Simulation summary

crystal	space group	case	method	theoretical E_gap [eV]	experiment
NbTi₂Mo₃	Amm2	-	DFT (LDA)	0.00	-
AgNb₂B₆	P6/mmm	on the lattice of MgNb2B6	DFT-r2SCAN	0.00	-
TiSn3S5Se3	R3m	on the lattice of ZrSn3S5Se3	DFT-HSE06	0.92	-
KMgBO₃	C2/c	-	DFT-HSE06	6.16	-
zinc blende MgTe	-	+1.6% biaxial strain in the (001) plane	DFT-HSE06	3.14	unstrained MgTe (zincblende, F-43m): band gap = 3.4 eV (direct, low temperature)
HfSe₂	P2₁/c	-	DFT-r2SCAN	0.88	HfSe2 (CdI2 type, P-3m1): band gap = 1.13 eV (indirect, optical absorption)
Fe₂Pd₃Cu	P4/mmm	on the lattice of Fe2Pd3Au	DFT-PBEsol	0.00	-
NiAs-type IrSn	P63/mmc	at 6 GPa	DFT-HSE06	0.00	-
NaSrTeI	R3m	-	mTASK	4.68	-
CsBrF₆	R3̄m	+0.75% biaxial strain in the (11-20) plane	HISS+SOC	5.66	-
MgPt₄PdSb	P4/mmm	-	HSE12+SOC	0.00	-
Hf₂ZnN	C2/m	-	DFT-HSE06	0.00	-
CuAl₄	R3̄m	-	r²SCAN+rVV10	0.00	-
Sc₂Bi₃Sb₃S₁₂	R3	-	DFT-PBEsol	1.52	-
WPtRh	I4mm	-	DFT-HSE06	0.00	-
ScMgPd₆	P4/mmm	-	SCAN	0.00	-